Q: What does r²SCAN give for HfTi2N2 (hafnium titanium nitride) (space group Immm) (at a pressure of 2.5 GPa)?
A: The electronic DOS in a window of about ±0.2 eV centered on the Fermi energy is 0.388 states/eV per atom.

Task: estimate the r2SCAN+D3(BJ) result for Ca2Al2S2Se3 (space group P-3m1).
Answer: heat of formation -1.68 eV/atom

Task: estimate the GGA-PBEsol result for intermetallic Ta2Mo (space group P4/mmm).
Answer: (ρλ)_c 10.99 10⁻¹⁶ Ω m²

Q: What does SCAN+rVV10 give for WMo2Se2Te4 (space group P3m1) ((0001)-plane biaxial strain: -2%)?
A: The direction-averaged in-plane stress σ_ip (positive for tension) is -3.800 GPa.

Q: What does OFR2 give for intermetallic TaRh2Al (space group P4/mmm)?
A: The electronic DOS in a window of about ±0.2 eV centered on the Fermi energy is 0.497 states/eV per atom and the average band velocity magnitude at E_F is 5.964 10⁵ m/s.

Q: What does DFT-LDA give for CaMnAgGe2 (space group F222)?
A: The net magnetic moment μ is 0.77 Bohr magnetons per atom.

Task: estimate the HSE result for intermetallic ZrIn3 (space group I4/mmm) ((001)-plane biaxial strain: +2.4%).
Answer: lowest optical phonon frequency at Γ (imaginary shown as negative) 74.17 cm^-1

Q: What does HSE06+D3(BJ) give for Sr3Bi2Se6 (strontium bismuth selenide) (space group R-3m) (uniaxial [1-100] strain of -1%)?
A: The computed E_g is 1.31 eV.

Q: What does PET-OMat-S (machine-learned potential) give for intermetallic HfAgCu (space group P4/nmm)?
A: The lowest optical phonon frequency at Γ (imaginary shown as negative) is 65.59 cm^-1.

Q: What does OFR2 give for AlBNP (space group Pmm2) (uniaxial [001] strain of -1.2%)?
A: The computed E_g is 0.00 eV.

Q: What does GGA-PBEsol give for BaAu3Si (barium gold silicide) (space group Pm-3m)?
A: The heat of formation is -0.47 eV/atom.

Task: estimate the GGA-PBEsol result for RbI2 (space group C2/m) (on the lattice of CsI2).
Answer: computed minimum direct band gap 1.900 eV

Task: estimate the r²SCAN result for intermetallic Y3Zn2CdIn6 (space group C2/m) (+2% strain along the [010] axis, no transverse cell relaxation).
Answer: lowest optical phonon frequency at Γ (imaginary shown as negative) 43.04 cm^-1

Task: estimate the GGA-PBEsol result for Ti2CAs (space group R3m).
Answer: ρ × λ (directional average) 10.17 10⁻¹⁶ Ω m², basal-plane resistivity scaling figure of merit (ρ_0λ) 11.13 10⁻¹⁶ Ω m², structural energy difference relative to the P63/mmc form 51.08 meV per atom, Poisson's ratio ν_H in the Hill approximation 0.307, polycrystalline P-wave velocity 6.925 km s⁻¹ and v_t (polycrystal) 3.657 km s⁻¹

Q: What does GGA-PBEsol give for Al2B2P3As (space group P3m1)?
A: The V/N is 16.2 Å3/atom.

Q: What does B1WC give for Zn2Ga3ScO8 (space group R-3m)?
A: The computed E_g is 4.11 eV.

Task: estimate the r²SCAN result for CdGa2SnAs4 (cadmium gallium tin arsenide) (space group I-42m) (remark: without LO-TO splitting).
Answer: top zone-centre optical mode 244 cm^-1

Q: What does GLLB-SC give for Mg3Cd3Se2Te4 (space group P3m1)?
A: The computed minimum direct band gap is 1.994 eV.

Q: What does GGA-PBEsol give for intermetallic YCuZn (space group Cmcm)?
A: The polycrystalline P-wave velocity is 4.493 km s⁻¹, the v_t (polycrystal) is 2.347 km s⁻¹ and the Θ_D (elastic) is 298.8 K.

Task: estimate the r²SCAN result for intermetallic Y3PdHg2 (space group P-3m1).
Answer: mass per unit volume 8.920 g/cm3, average nearest-neighbor distance ⟨d_NN⟩ 3.116 angstrom, lattice constant a 5.128 angstrom, cell parameter along the c axis 6.330 angstrom and average of the 14 shortest interatomic distances from the Hg site 3.356 angstrom

Task: estimate the HSE result for Ga3Al2PAs4 (space group R3m).
Answer: conduction-band effective mass 0.15 m_0

Task: estimate the r²SCAN result for intermetallic Ti6ZnAl (space group Pm-3).
Answer: bulk resistivity at room temperature 54.4 μΩ cm

Q: What does HSE give for BeCdSe2 (space group Cm) (-0.75% biaxial strain in the (010) plane)?
A: The computed E_g is 2.57 eV.

When SnPbO3 (phase not stated) is measured, the static permittivity is 12 (ceramic, 293 K, at 1 MHz, high dielectric loss).
Q: What does r²SCAN give for SnPbO3 (tin lead oxide) (space group R3)?
A: The ε(0) is 9.9.

Task: estimate the DFT-LDA result for GaAl2P3 (gallium aluminum phosphide) (space group C2221).
Answer: computed minimum direct band gap 1.480 eV

Task: estimate the PET-MAD-S 1.6 (machine-learned potential) result for Zn2SnSiN4 (space group I-4).
Answer: lowest optical phonon frequency at Γ (imaginary shown as negative) 166.5 cm^-1, Tr(κ_L)/3 at 300 K 40.02 W/m-K, κ_L perpendicular to c at 300 K 40.54 W/m-K, c-axis κ_lat at 300 K 38.97 W/m-K and isotropic average of the lattice thermal conductivity tensor at 300 K in the absence of isotopic disorder 43.77 W/m-K

Q: What does PET-OMat-S (machine-learned potential) give for intermetallic NbV3Ni2 (space group Fmm2)?
A: The bulk modulus B_0 is 184 GPa.

Task: estimate the HISS result for WMnAl (space group I4mm) (on the lattice of CrMnAl).
Answer: electronic DOS in a window of about ±0.2 eV centered on the Fermi energy 0.256 states/eV per atom and average band velocity magnitude at E_F 4.486 10⁵ m/s

Q: What does r²SCAN give for B19 WIr ((010)-plane biaxial strain: -0.75%) (remark: without LO-TO splitting)?
A: The top zone-centre optical mode is 193 cm^-1.

Q: What does DFT-LDA give for AuSnSb (gold tin antimonide) (space group P3m1)?
A: The electronic DOS in a window of about ±0.2 eV centered on the Fermi energy is 0.448 states/eV per atom and the average band velocity magnitude at E_F is 11.01 10⁵ m/s.

When unstrained BeO (hexagonal, P63mc) is measured, the refractive index is 1.72 (at 589 nm). When unstrained BeO (wurtzite, P63mc) is measured, the exciton binding energy is 175 meV.
Q: What does HSE06+BSE give for alpha-beryllia ((11-20)-plane biaxial strain: +1.5%)?
A: The E_b (lowest direct exciton) is 0.641 eV, the spectral position of the lowest-energy bright exciton is 8.568 eV and the refractive index at 589 nm including excitonic effects is 1.796.

In experiments on AlAu (phase not stated), the resistivity is 12.4 μΩ cm.
Task: estimate the GGA-PBEsol result for intermetallic AlAu (space group P-6m2) (superlattice with 3/3 periodicity).
Answer: bulk resistivity at room temperature 10.1 μΩ cm